First-principles data

Task: estimate the TASK result for interstitial H near the interface of SiO2 on Si0.5Ge0.5(001) strained to Si (depth of 0.4 Å in amorphous SiO2 from interface 2, 1 Si neighbor(s) in charge state +1, 1 Si neighbor(s) in charge state -1) (remark: one site in one model; its rebonding leaves an atom further out short of a bond; the same calculation in HSE06 missed its lab check).
Answer: ε(0/-1) − E_VBM, Si0.5Ge0.5 0.28 eV